DFT results

Calculations on the (100) surface plane of InAuAsCl (Pmn2$_{1}$, orthorhombic) (d$_{slab}$ = 8.1 Å) with DFT-LDA yield an IP of 5.77 eV. Calculations on HfZrTiGeO8 (P222) with DFT (PBEsol) (remark: doubtful) yield an electron band mass of 2.38 m₀. With PET-OMat-S (machine-learned potential), we obtain for Ag substituting for Ni in B2 NiMn (Pm-3m) (1 in 16) an energy of substitution of 1.35 eV. With DFT (PBEsol), we obtain for the (010) surface plane of HfCaSi$_{2}$ (Amm2, orthorhombic) (d$_{slab}$ = 6.0 Å) an E$_{vac}$ − E$_{F}$ of 3.25 eV.